First-principles data

formula, space group, case, method, remark, result
"aqueous conversion of [Cd(OH)(H2O)5]⁺ (octahedral, singlet) to [Cd(OH)(H2O)3]⁺ (tetrahedral, singlet)", -, liquid water as the balancing species, PBE0-D3(BJ)/SMD//B3LYP-D4 with no outer waters, not checked against measurements, standard Gibbs energy change at 25 °C 3.1 kJ/mol
cuprite Cu2O, -, Li at an interstitial site, DFT (r2SCAN), a lower state may be missing, "unpaired electrons (charge +1) 0.0; unpaired electrons (charge 0) 1; local moment on the Li atom (charge 0, in its PAW sphere) 0.00 μB"
low-density a-InGaZnO4 (ρ = 5.24 g/cm³), -, "O atom (bonded to 1 In and 2 Ga; 3.52 Å from the defect) at an O vacancy holding two H (charge 0; as two H on metals; the missing O was bonded to 2 Ga and 1 Zn; nearest metals Ga at 1.7 Å, Ga at 1.9 Å, Zn at 3.4 Å, In at 3.9 Å and Ga at 4.1 Å)", DFT (r2SCAN), not checked against measurements; a learned potential made the glass; with the core hole its sign may differ, initial-state O 1s binding-energy shift (relative to its element's mean in the defect-free film) 0.31 eV; initial-state O 1s binding-energy shift (relative to the same atom without the defect) 0.15 eV
bare Mo(110), -, "reaction Mo(MeCp)(CO)2(NO) → Mo(MeCp)(CO)2(NO)* (between the inhibitors; Mo(MeCp)(CO)2(NO) = dicarbonyl(methylcyclopentadienyl)(nitrosyl)molybdenum) at a full inhibitor layer of (dimethylamino)trimethylsilane (bound by SiMe3(NMe2) → SiC5H14N* + ½ H2; 2.0 per nm²), 1.54 nm² cell, gas at 10 Pa", transition-state theory on rev-vdW-DF2//r2SCAN+rVV10, "not checked against measurements; from a constrained structure, not a true saddle; the inhibitors move aside, over an unknown barrier; the top may be a constrained point on the way into the layer; with estimated vibrations", log10 of the rate constant of the reaction from the adsorbed state in s⁻¹ (250 °C) 8.3
wurtzite GaN, P63mc, "Ca on Ga's site next to a vacancy of N, net spin 1 μB at charge +1 and 0 μB at charge 0", DFT (r2SCAN), "from an extrapolated curve; such barriers missed their lab check, and real ones can be far lower", Marcus capture barrier (electron capture at charge +1) 0.42 eV; classical capture barrier from the configuration-coordinate curves (hole capture at charge 0) 0.04 eV; Marcus capture barrier (hole capture at charge 0) 0.05 eV
the reaction CH3N* → CH2N* + H* on Ru/Si-terminated CsCl-type RuSi(110), -, -, optB88-vdW//rev-vdW-DF2, the same calculation in rev-vdW-DF2 missed its lab check, activation barrier from the adsorbed reactant 0.97 eV
gaseous AlF2I⁺, -, "doublet, cation of: difluoroiodoaluminium", ωB97X-D3(BJ), -, harmonic wavenumber (mode 1 of 6 in ascending order) 88 cm-1; harmonic wavenumber (mode 2 of 6 in ascending order) 156 cm-1; harmonic wavenumber (mode 3 of 6 in ascending order) 206 cm-1; harmonic wavenumber (mode 4 of 6 in ascending order) 323 cm-1; harmonic wavenumber (mode 5 of 6 in ascending order) 779 cm-1; harmonic wavenumber (mode 6 of 6 in ascending order) 1065 cm-1
SrNi2Ge, P6_3/mmc, -, r2SCAN+SOC, not checked against measurements, squared Drude plasma energy (along a) 41.0 eV²; squared Drude plasma energy (along c) 2.63 eV²
a-Al2O3 (7.2 OH/nm²), -, "C atom (bonded to 3 F and C; one of 2 alike) of intact adsorbed hexafluoroacetylacetone (enol), 0.90 nm⁻² coverage", r2SCAN on r2SCAN+rVV10 geometries, "one small patch, and a learned potential made the glass; the surface is metastable, as it has a lower form", Bader charge of C (ground state) 1.91 e; range of the initial-state C 1s shifts over the like atoms (highest less lowest) 0.09 eV
aqueous Si-Si hydrolysis in SiGe modeled as the SiH2(OH)-Si(SiH3)(GeH3)2 cluster, -, "direct pathway with no adduct intermediate, in pure water, 3 extra water molecules treated explicitly", ωB97M-V/C-PCM//B3LYP-D4, this method missed its lab check, "Gibbs energy of the reactant complex relative to the separated reactants (25 °C) 26.1 kJ/mol; Gibbs energy of the first transition state relative to the separated reactants (Si-O forms, Si-Si breaks and 2 H transfers, 25 °C) 89.1 kJ/mol; Gibbs energy of the intermediate relative to the separated reactants (with the bond broken and a new group on the center, 25 °C) 60.8 kJ/mol; Gibbs energy of the second transition state relative to the separated reactants (H transfer, 25 °C) 59.0 kJ/mol; Gibbs energy of the product complex relative to the separated reactants (25 °C) -65.7 kJ/mol"
polar Pca2₁ phase of Hf0.5Zr0.5O2 with 6.25 cat.% Ga and compensating vacancies on 1.56% of O sites, -, "stress-free, Hf15Zr15Ga2O63 SQS supercell, one configuration", r2SCAN+rVV10, -, effective coordination number of O 3.3; mean bond length of O 2.121 Å
"CoSi2(111) (bare, Si-Co-Si termination)", -, "F atom (bonded to Si of the surface; one of 2 alike) of reacted F2 (split into 2 × F (on Si)), 0.91 nm⁻² coverage", r2SCAN on r2SCAN+rVV10 geometries, other products may be lower, "Bader charge of F (ground state) -0.85 e; Bader charge of F (with the core hole, counting its charge) -0.08 e; adsorbate's gain of Bader electrons with the core hole (which overstates the charge transfer) 0.25"
CH2N_ads → CH2_ads + N_ads on silicon-terminated tetragonal WSi2(112), -, -, optB88-vdW//rev-vdW-DF2, not checked against measurements; the surface itself rearranges, reaction energy (each species adsorbed separately) -0.46 eV
gas-phase dissociation PbH4⁺ (in loosely held pieces) → PbH3⁺ + H, -, -, ωB97M-V//ωB97X-D3(BJ), not checked against measurements, dissociation energy at 0 K 1.91 eV
bare C54-TiSi2(001), -, "reaction Hf(NMe2)4 → Hf(NMe2)3* + NMe2* (Hf(NMe2)4 = tetrakis(dimethylamido)hafnium) at a full inhibitor layer of bis(dimethylamino)dimethylsilane (bound by SiMe2(NMe2)2 → SiC4H12N* + C2H6N*; 1.3 per nm²), 1.57 nm² cell, gas at 10 Pa", transition-state theory on optB88-vdW//r2SCAN+rVV10, "not checked against measurements; the inhibitors move aside, over an unknown barrier; the slab has a lower form; with estimated vibrations", log10 of the rate constant of the reaction from the adsorbed state in s⁻¹ (250 °C) -23.3
GaAs, F-43m, "O substituting for As at an extrinsic stacking fault (ESF) on (111), charge state +1", PBEsol on rescaled r2SCAN geometries (VASP), not checked against measurements; uncertain by about 0.005 eV from the potential step across the fault, "segregation energy (on the site nearest the fault plane, negative if bound, from the side of the polar fault on which the guest's energy is lower) 0.021 eV; segregation energy (on the lowest site near the fault, negative if bound, from the side of the polar fault on which the guest's energy is lower) -0.055 eV"